DFT results

DFT-HSE06 predicts that interstitial Ta (Ta(i)) in c-elemental silicon (charge +1, spin 1, about C3v symmetry, nucleus: Si with 4 Si at 2.35 to 2.36 Å, 4.52 Å from the atom with the most spin, mean of 3 alike) (remark: the ground state is unsure; sensitive to the k-mesh; the isotropic part lacks core polarization) has a ²⁹Si HFC A_xx (principal value of smallest magnitude) of 4.33 MHz, a middle principal silicon-29 HFC value by magnitude of 4.52 MHz and a largest-magnitude principal component of A(²⁹Si) of 5.32 MHz.